First-principles data

MgZrGa2 (space group P4/mmm, tetragonal)
functional: r²SCAN
basal-plane ρλ: 15.51 10⁻¹⁶ Ω m²
ρ0 × λ (∥ c): 13.80 10⁻¹⁶ Ω m²

VIr3 (space group Pm-3m, cubic), under uniaxial strain of +3% in the [001] direction
functional: optB88-vdW
remark: doubtful
E_strained − E_unstrained: 15.12 meV/atom

SbNO (space group P-4, tetragonal)
functional: HSE
theoretical minimum direct band gap: 2.311 eV

Ag3AlGa2O6 (space group C2/m, monoclinic), under uniaxial strain of -1% in the [001] direction
functional: GGA-PBEsol
remark: doubtful
static relative permittivity: 11.2

Sc2MoC2 (space group C2/c, monoclinic)
functional: r²SCAN
electron-phonon resistivity at 300 K: 41.0 μΩ-cm

Cr3Si-type Mo3Al
functional: TM
density of states N(E) averaged over approximately EF ± 0.2 eV: 0.457 states/eV per atom

BaCrNiAs2 (space group I-4m2, tetragonal)
functional: PET-OMat-S (machine-learned potential)
shear modulus (VRH average): 31.72 GPa
polycrystalline Young's modulus (Hill): 80.90 GPa
C11: 108.9 GPa
C12: 28.69 GPa
C13: 46.61 GPa
C33: 79.02 GPa

Ag3Ga (space group Pm-3m, cubic), (111) biaxial strain, ε∥ = +1.6%, ε⊥ = 0
functional: HSE
theoretical VBM–CBM gap: 0.00 eV